* ZnF2 (space group Pa-3): r2SCAN shear modulus 49 GPa, Young's modulus 130 GPa; vs lab value: ZnF2 (P42/mnm): shear modulus 39.4 GPa
* NaMo2O4 (space group Pnma): r2SCAN+rVV10 shear modulus 110 GPa, Young's modulus 274 GPa
* NaLiBe2As2 (space group P63/mmc): r2SCAN density 3.17 g/cm³, energy above competing phases 25 meV/atom, cohesive energy 3.20 eV/atom
* EuCuF4 (space group I4/mcm): r2SCAN largest atomic moment 6.37 μB, magnetisation 0.84 T, size of the spin polarisation at Fermi level 100 %, lead of parallel spins over the best other order -35 meV per magnetic atom
* Ra₂LaReO₆ (space group Ima2): HSE06 volume 17.3 Å³/atom
* Pb₂LuTaO₆ (lead lutetium tantalate) (space group I4): r2SCAN+rVV10 volume 14.1 Å³/atom
* Ir₂HfSi (space group Cmcm): r2SCAN formation energy -1.00 eV/atom
* CsLiThSe3 (space group Cmcm): r2SCAN net magnetic moment 0.00 μB/atom